First-principles data

Formula & System & Method & Remark & Minimum segregation energy over all sites, relative to a substitutional site in bulk NiAl (negative if bound) [eV] \\
\hline
Cl substituting for Al at the Σ5 (210)[001] symmetric tilt grain boundary in NiAl with the CsCl structure & 1 solute atom per 0.73 nm² & RPBE & not checked against measurements & -1.75 \\